Calculated properties

| Compound | System | Method | Remark | O K-edge absorption threshold (taken at a cross-section of 0.25 Mb) [eV] | Center of gravity of the O K-edge absorption from 528 to 548 eV [eV] | O K-edge XAS peak position (1st of 4 peaks) [eV] | O K-edge absorption peak energy (2nd of 4 peaks) [eV] | Energy of the 3rd of 4 absorption maxima at the oxygen K edge [eV] | O K-edge XAS peak position (4th of 4 peaks) [eV] |
|---|---|---|---|---|---|---|---|---|---|
| amorphous In-Ga-Zn oxide (In:Ga:Zn = 5:1:3) | O atom (neighbours Zn at 1.92 Å (which has 4 O), In at 2.03 Å (5 O), In at 2.07 Å (6 O)), defect-free, quenched sample 6, rearranged to a lower form, 1 eV broadening, energy scale calibrated to ZnO's measured peak | LAK with a full core hole on r2SCAN geometries | such values missed their lab check; a learned potential made the glass | 531.27 | 538.64 | 533.5 | 538.9 | 541.6 | 545.2 |